DFT results

* CH$_4$N$_2$S (P2$_1$2$_1$2), at 0.5 gigapascals: AK13 electron effective mass 2.44 m_e
* NiPS$_3$ (C2/m), under uniaxial strain of +2% in the [100] direction: rev-vdW-DF2 electron effective mass 1.24 m_e
* TiSOCl$_6$ (P$\bar{1}$), (001) plane strained biaxially by -3%: rev-vdW-DF2 electron effective mass 2.42 m_e
* HfGa$_2$F$_8$ (C2/m): DFT (LDA) (remark: doubtful) electron effective mass 1.05 m_e
* SO$_2$Cl$_2$ (Fdd2), at 1 gigapascals: rev-vdW-DF2 (remark: doubtful: it relaxed to a cell whose proportions differ from the given one's by over 8%) electron effective mass 1.08 m_e
* Sr$_2$Ca$_2$AsBiO (I4mm): DFT-PBEsol electron effective mass 0.18 m_e
* M-Nb$_2$O$_5$ (I4/mmm), under uniaxial strain of +1% in the [110] direction: DFT-PBEsol electron effective mass 0.50 m_e [experiment: Nb2O5 (α): electron mass = 4 m_e (oxygen-deficient, n-type, Seebeck effect)]
* Ag$_2$CdSiSTe$_3$ (Cm), Cm ordering, 50% unlike pairs: DFT-PBEsol electron effective mass 0.09 m_e
* MgCd3SeTe3 (R3m): DFT (LDA) electron effective mass 0.08 m_e
* Li$_2$HgGeS$_2$Se$_2$ (Fmm2), (001) plane strained biaxially by -2%: GLLB-SC electron effective mass 0.21 m_e
* CdBH5 (C2/c), -1% biaxial strain in the (001) plane: DFT-PBEsol electron effective mass 0.54 m_e
* CIN (P4/nmm): rVV10 (remark: doubtful) electron effective mass 0.86 m_e
* CaGeBr6 (Fm-3m): DFT-r2SCAN (remark: doubtful: the gap is so narrow that the bands may be inverted) electron effective mass 0.28 m_e
* β-CuCNS (R3m), +1.6% strain along [11$\bar{2}$0], no Poisson relaxation: DFT-PBEsol (remark: doubtful) electron effective mass 1.44 m_e
* ScInS$_2$ (P6$_3$/mmc): WC electron effective mass 0.41 m_e
* C$_{10}$H$_8$N$_2$ (P2$_1$/c), at 3 gigapascals: PBEsol+D3(BJ) electron effective mass 4.46 m_e
* Sr$_2$CaGa$_2$P$_4$ (P1), under uniaxial strain of +0.5% in the [100] direction: DFT-PBEsol electron effective mass 0.39 m_e
* MnC18N5H16O4 (P-1): r2SCAN+SOC (remark: doubtful) electron effective mass 2.97 m_e
* CaNb2O6 (P4/mmm): EV93 (remark: doubtful) electron effective mass 0.44 m_e
* Ag$_8$SiGe$_3$S$_{12}$ (P1): DFT-r2SCAN electron effective mass 0.23 m_e
* NaBiS2 (Cmmm): DFT-PBEsol electron effective mass 0.14 m_e
* InB$_3$N$_4$ (Amm2), (010) plane strained biaxially by -0.75%: DFT-PBEsol (remark: doubtful: two programs disagree under PBEsol) electron effective mass 0.38 m_e
* lithium niobite (LiNbO$_2$): DFT-r2SCAN electron effective mass 1.66 m_e
* As3N5 (C2/c), at 20 GPa: DFT-PBEsol electron effective mass 0.28 m_e
* Rb4KNaLi2Te4 (I-42m): TASK electron effective mass 0.34 m_e
* S$_2$As$_2$O$_9$ (P2$_1$/c): r2SCAN+D3(BJ)+SOC electron effective mass 1.59 m_e
* SrPb$_2$Te$_2$Se (Immm): AK13 (remark: doubtful) electron effective mass 0.30 m_e
* C$_5$H$_{10}$N$_2$O$_5$ (C2/c), at 1.5 gigapascals: r2SCAN+D3(BJ) electron effective mass 4.92 m_e
* SrWO$_4$ (P2/c), under uniaxial strain of -1.5% in the [001] direction: mBEEF (remark: doubtful) electron effective mass 2.97 m_e
* Al5AsSb4 (I-4): DFT-r2SCAN (remark: doubtful) electron effective mass 0.35 m_e
* Hf$_2$GeSiO$_8$ (P$\bar{4}$m2), (001) plane strained biaxially by +1%: DFT-PBEsol electron effective mass 0.58 m_e
* In$_2$Al$_4$As$_3$P$_3$ (P3m1): DFT-HSE06 electron effective mass 0.34 m_e